| compound | symmetry | functional | remark | alloy formation enthalpy from the R3c parent compounds MnZrO₃ and MnSnO₃ [meV/atom] |
|---|---|---|---|---|
| rhombohedral Mn₂ZrSnO₆ | R3 | LDA+U | not the ground state; doubtful: it includes the strain energy of another functional's geometry | -1.870 |